Crystal & Symmetry & Case & experimental value & Method & Remark & Result \\
\hline
ordered Hf$_{0.25}$Zr$_{0.75}$S$_{1.5}$Se$_{0.5}$ & R$\bar{3}$m & - & - & DFT (r2SCAN) & - & hole mass (harmonic mean over directions) 0.484 m_e; shear modulus (Hill average) 29.60 GPa; Young's modulus (Hill average) 72.68 GPa; elastic constant C11 83.19 GPa; elastic constant C12 23.50 GPa \\
SeS (selenium monosulfide) & P1 & under 1.5 GPa pressure & - & r2SCAN+D4 & doubtful & hole mass (harmonic mean over directions) 0.542 m_e \\
Hg2Zn6S7Se & P3m1 & - & - & DFT (PBEsol) & - & hole mass (harmonic mean over directions) 0.433 m_e \\
Zr$_{3}$GeO$_{8}$ & I$\bar{4}$2m & under 3 GPa pressure & - & WC & - & hole mass (harmonic mean over directions) 1.868 m_e \\
LaAlF$_{6}$ & Fm$\bar{3}$m & uniaxial strain ∥ [110]: +1% & - & AM05 & doubtful & hole mass (harmonic mean over directions) 5.491 m_e \\
K2InSbI6 & R3 & - & - & DFT (PBEsol) & - & hole mass (harmonic mean over directions) 0.083 m_e \\
Pb$_{3}$Sn$_{2}$CdS$_{6}$ & C2/m & - & - & DFT (r2SCAN) & - & hole mass (harmonic mean over directions) 0.140 m_e; shear modulus (Hill average) 19.76 GPa; Young's modulus (Hill average) 51.02 GPa; Poisson's ratio (Hill average) 0.291; longitudinal speed of sound in a polycrystal 3.232 km/s \\
C$_{2}$H$_{6}$Br$_{5}$SeTa & Cmc2$_{1}$ & biaxially strained by -0.8% in the (100) plane & - & mBEEF & - & hole mass (harmonic mean over directions) 2.246 m_e \\
ScHfNO$_{2}$ & I2$_{1}$2$_{1}$2$_{1}$ & - & - & DFT (LDA) & - & hole mass (harmonic mean over directions) 0.931 m_e \\
Ca$_{5}$N$_{2}$SeS & Cm & - & - & DFT (PBEsol) & doubtful & hole mass (harmonic mean over directions) 0.654 m_e \\
C$_{11}$H$_{20}$As$_{2}$O$_{3}$ & P1 & - & - & rVV10 & doubtful & hole mass (harmonic mean over directions) 3.837 m_e \\
C4H4Cl2HgN2O & P21/c & at 6 GPa & - & r2SCAN+rVV10 & - & hole mass (harmonic mean over directions) 4.555 m_e \\
beta-quartz silicon(IV) oxide & - & uniaxial strain ∥ [0001]: -0.8% & - & optB88-vdW & doubtful & hole mass (harmonic mean over directions) 2.789 m_e \\
Na$_{2}$HgSiSe$_{3}$Te & Cm & - & - & DFT (PBEsol) & - & hole mass (harmonic mean over directions) 0.809 m_e \\
HoLa2O4Cl & P4/mmm & - & - & hybrid DFT (HSE06) & - & hole mass (harmonic mean over directions) 1.563 m_e; largest spin moment on one atom 3.967 μB \\
wurtzite gallium monophosphide & - & under 2 GPa pressure & GaP (F-43m) at ambient pressure: hole mass 0.6 m_e (weighted average) & DFT (LDA) & - & hole mass (harmonic mean over directions) 0.262 m_e \\